Simulation summary

Within r2SCAN+rVV10, one In atom adsorbed on a freestanding 1H-MoS$_2$ monolayer bearing one upper-surface V_S, at 2% biaxial tension (remark: this method missed its lab check) is found to have a binding energy at the most stable site, relative to the free atom (positive = bound) of 2.75 eV, a ΔE at the most stable site vs. bulk In of -0.11 eV and a most favorable site energy, adatom on the perfect sheet as reference of -1.03 eV.
The Zr-F complex formed by replacing two Cu atoms with one Zr and one F in Cu (copper) (Fm$\bar{3}$m) (108-site supercell, 4.24 Å apart, on lattice sites 3.57 Å apart, sharing no host neighbours) was studied in PBEsol on rescaled r2SCAN geometries (remark: the same calculation in r2SCAN missed its lab check on indium's pairs in Cu and Ag; the interaction reaches far, so further shells and periodic images may matter), where its binding energy of the complex (positive if association is favoured) equals -0.110 eV.
Within r²SCAN, an In atom (bonded to 5 O; to 6 O without the defect; 3.66 Å from the defect) at interstitial H (charge -1; as a hydroxyl; nearest metals In at 2.5 Å, In at 2.6 Å, In at 2.8 Å, In at 2.9 Å and In at 3.3 Å) in glassy In$_2$O$_3$ (remark: not checked against measurements; a learned potential made the glass; it may ionize in a larger cell; metals trap two of the electrons, and in HSE06 such forms are almost never as stable as charge +1; without the cell's charged background, about 0.2 eV higher per unit of positive charge; with the core hole its sign may differ) is found to have an initial-state contribution to the In 1s binding energy shift from the average over In atoms in the defect-free film of 0.02 eV and an In 1s binding energy shift without final-state effects, relative to the same atom in the absence of the defect of 0.08 eV.
Within PBEsol on r2SCAN geometries, a substitutional vanadium impurity at the Ta site in N$_2$TaTi (I4$_1$/amd) (an ordered alloy) (remark: not checked against measurements) is found to have a heat of solution of vanadium (references: bulk V and bulk Ta) of 0.21 eV.
An ordered monolayer of the phosphonic acid C6H6F9O3P (R-PO(OH)2 → RPO3H* + H*, R = 1H,1H,2H,2H-perfluorohexyl, H* on a surface anion) on pristine AlN(10$\bar{1}$0) (3.24 molecules per nm², 1 per cell) was studied in rev-vdW-DF2 (remark: protons moved, so the layer isn't quite the equation's product), where its no. of gauche bonds in tails equals 0 per cell, its average number of bonds to the surface equals 2 per molecule and its average O–Al bond length (molecule–surface) equals 1.75 Å.
Within r2SCAN+rVV10//rev-vdW-DF2, CH₂CH₂C(O)CHCCCH on Ir(100) (remark: the same calculation in rev-vdW-DF2 missed its lab check) is found to have a formation energy (gas-phase references: CH$_4$, H$_2$O, H$_2$) of 6.79 eV.
The recoil ejection of O from the surface of chlorinated monoclinic HfO$_2$($\bar{1}$11) with 2.3 terminal and 6.9 bridging Cl per nm² (kick along the outward normal to the O atom, which has 3 O-Hf bonds to the surface and lies 2.20 Å below the highest atom, 1.31 nm² cell at 0 K) was studied in r2SCAN+rVV10 on r2SCAN geometries (remark: not checked against measurements), where its single-point removal energy of neutral O with no geometry optimization equals 9.35 eV.
Within r2SCAN+rVV10//rev-vdW-DF2, the surface reaction SiH$_2$I$_2$* → SiH$_2$I* + I* on silicon-terminated tetragonal MoSi$_2$(112) precovered with 4.0 PF$_3$/nm² (1.24 nm² cell) (remark: the same calculation in rev-vdW-DF2 missed its lab check on clean surfaces' barriers; the layer has a lower arrangement that the search missed; the surface itself rearranges; counts from the reactant's rearranged layer; the top may be too high, as its layer is in a higher form than the reactant's; the search may have missed a lower arrangement of the layer; any barrier to entering the layer is left out; only an estimate, as no saddle converged) is found to have a transition-state level on the energy profile, with the gas-phase reactant as zero of -0.38 eV.
a cluster of 4 Zn atoms on the clean Ta termination of θ-TaN(0001) (unreacted with the surface) was studied in PBEsol (remark: the same calculation in r2SCAN+rVV10 missed its lab check; a larger cell may hold a lower, longer shape; the heaped form may be barely stable, or a saddle), where its energy change on going from the flat-lying to the heaped or upright form equals 1.21 eV.
Within PBEsol on HSE06 geometries, a substitutional N impurity at the O site paired with a substitutional In impurity at the Zn site in wurtzite zinc oxide (charge +1, spin 1/2, about C1 symmetry, nucleus: Zn with 3 O at 1.96 to 1.99 Å and 1 N at 1.98 Å, 1.98 Å from the atom with the most spin) (remark: the isotropic part lacks core polarization) is found to have an isotropic hyperfine coupling constant of ⁶⁷Zn of -12.1 MHz and an axial component (A∥ − A$_{iso}$)/2 of the ⁶⁷Zn hyperfine tensor of -3.13 MHz.
aqueous acidic Si–N hydrolysis in a silicon nitride cluster model (ring Si(NH$_2$)$_2$NH(SiH$_2$NH)$_3$, site Si(NH$_2$)$_2$-NH, acid H$_3$O⁺) (3 further explicit waters, etchant at 1 mol/L, associative path) was studied in PBE0-D3(BJ)/SMD//B3LYP-D4 (remark: this method missed its lab check), where its G(reactant complex) − G(separated reactants) at 25 °C equals -24.5 kJ/mol, its Gibbs free energy of the first transition state (Si-O bond formation) relative to the separated reactants at 25 °C equals 0.7 kJ/mol, its ΔG(INT1, adduct) at 25 °C relative to separated reactants equals -14.5 kJ/mol, its free energy of the hydrogen-transfer transition state TS2 with respect to the isolated reactants at 25 °C equals -14.8 kJ/mol, its G(INT2, adduct) − G(separated reactants) at 25 °C equals -14.8 kJ/mol and its Gibbs free energy change at 25 °C from the separated reactants to the third transition state (2 H transfers) equals 1.0 kJ/mol.
Within r2SCAN+rVV10//rev-vdW-DF2, the reaction Al(C$_2$H$_5$)$_2$Br* → Al(C$_2$H$_5$)Br* + C$_2$H$_5$* on Al-terminated D0₂₃-ZrAl$_3$(110) (remark: the same calculation in rev-vdW-DF2 missed its lab check; no saddle, as the path falls straight to the products) is found to have an energy of the highest point on the proposed path relative to the adsorbed reactant of 0.04 eV and an E$_{max}$(proposed path) − E(gas-phase reactant) of -1.78 eV.
Within optB88-vdW//rev-vdW-DF2, NH$_2$/Ru(0001) precovered with hfac at a density of 1.3 nm⁻² (1.59 nm² cell, hfac: hexafluoroacetylacetonate) (remark: the same calculation in rev-vdW-DF2 missed its lab check on clean surfaces) is found to have a formation energy relative to NH$_3$(g) and H$_2$(g) of -0.81 eV.
CdTe (F-43m) with Br on 1.56% of the Te sites (2.3×10²⁰ cm⁻³) (periodic array of neutral dopants, at the undoped r2SCAN+rVV10 lattice, no spin-orbit coupling) was studied in r²SCAN (remark: not checked against measurements), where its E$_F$ − E$_C$ (undoped host with the same number of electrons in jellium) equals 0.779 eV.
The band of the Si-O stretch of OH bonded to Si (the lower in wavenumber of 2 such; one mode per cell) at the reacting site after the step Mg-O-H* + Hf(NMe2)4 → Mg-O-Hf(NMe2)3* + HNMe2 (earlier: MgCp2 binds at O-H and loses Cp as CpH, then H2O replaces the grafted group's Cp with OH, releasing CpH) on low-cristobalite SiO$_2$(101) (single-silanol coverage: 4.9 nm⁻²) (1.6 nm² cell) was studied in rev-vdW-DF2 (remark: such values missed their lab check in r2SCAN+rVV10; the product may have lower forms), where its harmonic vibrational wavenumber ν̃ equals 885 cm-1.
the cleavage of the Al–N bond by aqueous HF$_2$⁻ in the AlF$_2$(H$_2$O)-NHAl(OH)$_2$(H$_2$O) cluster model of AlN (3 further explicit waters, etchant at 1 mol/L, a path on which the metal first binds the new group) was studied in PBE0-D3(BJ)/SMD//B3LYP-D4 (remark: this method missed its lab check; includes the metal's uptake of water; the metal may hold too few waters; forms with a further bridge, which can be much lower, were left out), where its ΔG$_{PC}$ relative to isolated reactants (T = 25 °C) equals -91.9 kJ/mol.
A C self-interstitial paired with a substitutional Sc impurity at the Si site in 4H-silicon carbide (P6$_3$mc) (4H polytype, charge +1, on the Si site with 4 C at 1.88 to 1.89 Å and the C site with 4 Si at 1.89 Å, atom: Sc with 6 C at 2.07 to 2.70 Å and 3 Si at 2.69 Å, part of the defect) was studied in PBEsol ΔSCF on r2SCAN geometries (remark: such values missed their lab check, which had only other elements), where its Sc 2p BE shift referenced to the scandium-on-silicon defect with charge -1 equals 0.65 eV.
Within optB88-vdW on rev-vdW-DF2 geometries, an ordered monolayer of the amine C12H27N (R-NH2 → RNH2*, R = dodecyl) on pristine GaN(10$\bar{1}$0) (2.43 molecules per nm², 2 per cell) (remark: this kind of calculation missed its lab check; such changes were mostly too negative; protons moved, so the layer isn't quite the equation's product) is found to have a coating-induced vacuum level shift without band bending of -0.88 eV.
Within r2SCAN on HSE06 geometries, a substitutional Si impurity at the Al site paired with a substitutional N impurity at the O site in α-alumina (charge +1, spin 1/2, about C1 symmetry, nucleus: O with 4 Al at 1.85 to 2.03 Å, 2.72 Å from the atom with the most spin) is found to have a ¹⁷O quadrupole coupling constant of 2.24 MHz and a spin-up minus spin-down electron count in the atom's Voronoi cell of 0.041 electrons.
Within HSE06, V_In near the Al$_2$O$_3$/In-terminated InP(001) interface (1.2 Å into the InP from interface 1, the upper cation-terminated (001) face of InP against Al2O3, at a site bonded to 2 O + 2 P) (remark: one site in one model) is found to have a net spin moment of the cell at charge -1 of 0.00 Bohr magnetons and a shortest interatomic distance across the vacant site, O-P, for charge state q = -1 of 1.60 Å.
Within RPBE//rev-vdW-DF2, Al(Me-amd)Cl adsorbed on Al/Ru-terminated RuAl(110) (Me-amd: N,N'-dimethylacetamidinate) (remark: the same calculation in rev-vdW-DF2 missed its lab check) is found to have a formation energy referenced to solid Al and gas-phase CH$_4$, NH$_3$, HCl and H$_2$ of 2.55 eV.
Within CCSD(T)//ωB97X-D3(BJ), the vapor-phase ligand metathesis of SiH$_2$F$_2$ with BH$_3$ giving SiH$_3$F and BH$_2$F (remark: not checked against measurements) is found to have an activation enthalpy ΔH‡ at 298 K for the singlet pathway from isolated reactants of 56.6 kJ/mol.
the insertion reaction TiBr$_4$ + SiHCl → Ti(SiHBrCl)Br$_3$ in the gas phase was studied in PW6B95-D3(BJ)//ωB97X-D3(BJ) (remark: the same calculation in ωB97M-V missed its lab check on transition metals' reaction enthalpies), where its Δ$_r$H(298 K) equals -126.1 kJ/mol.
Within CCSD(T)//ωB97X-D3(BJ), the gas-phase dissociative electron attachment e⁻ + SiH(NMe2)3 → SiH(NMe2)2⁻ + NMe2 (remark: not checked against measurements) is found to have a thermochemical onset at 0 K of 3.13 eV.
free-standing 2H-MoSe$_2$ monolayer containing Co_Mo beside V_Se was studied in HSE06 (remark: such sites, shapes and spins missed their lab check), where its nearest-neighbor Co–Se distance in charge state +1 equals 2.34 Å, its Co Bader charge, charge state +1 equals 0.42 e, its nearest-neighbor Co–Se distance in charge state 0 equals 2.32 Å, its Co Bader charge, charge state 0 equals 0.53 e, its nearest-neighbor Co–Se distance in charge state -1 equals 2.34 Å and its Co Bader charge, charge state -1 equals 0.44 e.
Sc interstitial in hydrogenated amorphous silicon nitride (a-SiN:H, 20 at.% H) (charge 0, mean over cells' lowest sites) was studied in r²SCAN (remark: the glass is a bond-switching model; the guest binds to a flaw of the glass in some cells), where its atoms-in-molecules (AIM) charge on Sc equals 1.67 e and its total magnetisation equals 1 Bohr magnetons.
the encounter complex in the gas-phase protolytic reaction of TaCl$_2$F$_3$ with HCl yielding TaCl$_3$F$_2$ and HF (singlet) was studied in PW6B95-D3(BJ)//ωB97X-D3(BJ) (remark: not checked against measurements), where its relative enthalpy at 298 K (vs. separated reactants) equals -20.0 kJ/mol.
C on N's site next to a vacancy of B in h-BN (P63/mmc) (at the measured lattice, charge -1, spin 1/2, about C1 symmetry, nucleus: B with 2 N at 1.40 to 1.45 Å and 1 C at 1.56 Å, 1.56 Å from the atom with the most spin) was studied in HSE06 (remark: a lower, rearranged state exists; in a test radical the isotropic part was over 25% off the all-electron value), where its boron-11 hyperfine tensor eigenvalue closest to zero equals -10.8 MHz, its ¹¹B principal hyperfine component A$_2$ (intermediate in magnitude) equals -17.9 MHz, its ¹¹B hyperfine tensor eigenvalue of largest magnitude equals -23.9 MHz and its core spin-polarisation contribution to the ¹¹B Fermi contact term equals -4.00 MHz.
An O atom (bonded to 2 In and 2 Ga; to 3 In and 1 Ga without the defect; 2.98 Å from the defect) at an O vacancy with one H 2.9 Å away (charge -1; as H on metal; the missing O was bonded to 2 In and 2 Ga; the metals nearest to the vacant site are Zn at 0.9 Å, In at 2.2 Å, In at 2.4 Å, Ga at 2.6 Å and Zn at 3.4 Å) in amorphous mixed oxide of indium, gallium and zinc in the atomic proportions 2:3:1 was studied in HSE06 on r2SCAN geometries (remark: such values missed their lab check; a learned potential made the glass; metals trap two of the electrons, and in HSE06 such forms are almost never as stable as charge +1), where its C_Q(¹⁷O) equals 2.82 MHz.
Within rev-vdW-DF2, the band of the rock of CH3 bonded to C (mixed with the C-C stretch of CH3 bonded to C; the 3rd highest in wavenumber of 3 such; 2 modes per cell) at the reacting site before the step O-H* + O-SiH2(NHtBu)* → (O)2SiH2* + tBuNH2 (earlier: SiH2(NHtBu)2 binds at O-H and loses NHtBu as tBuNH2) on amorphous InGaZnO4 with 6.9 OH per nm² (1.2 nm² cell) (remark: not checked against measurements; one small patch, and a learned potential made the glass) is found to have a surface-normal component of the infrared intensity per cell of 1.7 km/mol.
Within r²SCAN, C on Si's site in β-Si3N4 (P63/m) (net spin 0 μB at charge 0 and 1 μB at charge -1) (remark: one charge is never the lowest (negative U); such barriers missed their lab check, and real ones can be far lower) is found to have a height of the crossing point above the initial-state minimum in the configuration coordinate diagram, hole capture at q = -1 of 2.36 eV.
Within HSE06-D3(BJ)//r2SCAN+rVV10 with a CCSD(T) cluster correction, the etch step (*Si)(*SiH)SiF2 + HF(g) + NH3(g) → (*Si)SiF3 + *SiH2 + NH3(g) (HF breaking the Si-Si chain bond, with NH3 as the proton's relay; once the site has reacted with 1 HF) on H-terminated Si(110) (one H per surface Si atom) (1.25 nm² cell) (remark: r2SCAN+rVV10 missed its lab check on barriers) is found to have an E(TS) − E(adsorbed reactants) of 0.96 eV.